Calculated properties

Calculations on triclinic ordered TiSn₀.₁₂₅Si₀.₈₇₅ [P1̄] with r2SCAN yield a magnetic moment per atom of 0.00 Bohr magnetons per atom.
Calculations on orthorhombic HfZr₂N [Immm] with r2SCAN yield a magnetic moment per atom of 0.00 Bohr magnetons per atom.
With r2SCAN, we obtain for hexagonal LiBaP [P6̄m2] a magnetic moment per atom of 0.00 Bohr magnetons per atom.
Calculations on cubic FeN [F4̄3m] with r2SCAN yield a magnetic moment per atom of 0.00 Bohr magnetons per atom.
With rev-vdW-DF2, we obtain for TlI-type SnS a magnetic moment per atom of 0.00 Bohr magnetons per atom.
With r²SCANh, we obtain for orthorhombic Ba₂SiO₄ a magnetic moment per atom of 0.00 Bohr magnetons per atom.
With r2SCAN, we obtain for monoclinic Ta₂Nb₅W₅ [C2/m] a magnetic moment per atom of 0.00 Bohr magnetons per atom.
With r²SCAN+rVV10, we obtain for tetragonal SrRh₂Sb₂ [P4/nmm] (remark: the magnetic order is undecided) a magnetic moment per atom of 0.00 Bohr magnetons per atom.